DFT results

Q: What does r2SCAN+D3(BJ)-ATM give for MgGa2SiSb4 (I-42m)?
A: The volume is 29.2 Å³ per atom.

Q: What does r2SCAN give for Au3C6Li2Na (R32)?
A: The hole mass (harmonic mean over directions) is 0.925 m_e, the highest zone-centre vibration of the computed cell is 2030 cm⁻¹ and the energy of mixing from LiAuC2 and NaAuC2 in the P-6m2 structure is 1.734 meV/atom.

Task: estimate the HSE06 result for Ga2MgO4 (Cmcm).
Answer: highest zone-centre vibration of the computed cell 726.4 cm⁻¹

Task: estimate the r2SCAN result for Nb10PbSn (C2/m).
Answer: density of states within about 0.4 eV of the Fermi level 0.781 states/eV per atom, highest zone-centre vibration of the computed cell 241.2 cm⁻¹ and energy of mixing from Nb5Sn and Nb5Pb in the Cmmm structure 0.574 meV/atom

Q: What does PBEsol give for BaCs2Se4Zn2 (C2/m)?
A: The formation energy is -1.19 eV per atom.

Task: estimate the PBEsol result for Mg2SeTe (R-3m).
Answer: bulk modulus 57 GPa

Q: What does PET-OMat-S (machine-learned potential) give for Cl5Na2Sc (P4/mmm) (remark: doubtful: the cell is unstable against strain in DFT)?
A: The elastic constant C11 is 28.02 GPa, the elastic constant C12 is 3.39 GPa, the elastic constant C13 is 0.85 GPa, the elastic constant C33 is 61.62 GPa and the elastic constant C44 is -22.33 GPa.

Q: What does r2SCAN give for PbO2 (C2/m)?
A: The lattice constant a is 15.59 Å, the lattice constant b is 3.396 Å, the lattice constant c is 5.021 Å, the density is 9.005 g/cm³, the mean distance to the nearest neighbour is 2.164 Å and the β of the conventional cell is 95.07 °.
When PbO2 (β, P42/mnm) is measured, the density is 9.375 g/cm³ (single crystal).

Q: What does rev-vdW-DF2 give for Cl5CsIn4 (I4/m)?
A: The electron effective mass is 0.61 electron masses.

Q: What does rVV10 give for HfS2SnTe2 (P3m1) (+2% [11-20] uniaxial strain) (remark: without LO-TO splitting)?
A: The highest zone-center phonon is 272 cm⁻¹.

Task: estimate the LDA result for SnPt2S2Se4 (C2/m) (remark: doubtful: it relaxed to a cell whose proportions differ from the given one's by over 8%).
Answer: formation energy -0.48 eV per atom

Q: What does r2SCAN give for Mg7S3SeTe3 (R3m)?
A: The lowest optical phonon at the zone centre (negative if imaginary) is 24.38 cm⁻¹.

Q: What does PET-OMAD-S (machine-learned potential) give for P2Sc (P6/mmm)?
A: The volume is 16.0 Å³ per atom.

Q: What does HSEsol give for Ca2MoO5 (C2)?
A: The lowest optical phonon at the zone centre (negative if imaginary) is 168.0 cm⁻¹.

Task: estimate the PET-OMAD-S (machine-learned potential) result for CsF6LiNi (P312).
Answer: shear modulus (Hill average) 11.76 GPa, Young's modulus (Hill average) 30.73 GPa, elastic constant C11 40.59 GPa, elastic constant C12 16.91 GPa, elastic constant C13 17.67 GPa and elastic constant C33 55.37 GPa

Task: estimate the PET-MAD-S 1.6 (machine-learned potential) result for Ta2MoN3 (R32) (+2% uniaxial strain along [0001]).
Answer: energy relative to the unstrained cell 6.065 meV/atom and uniaxial stress, positive in tension 9.063 GPa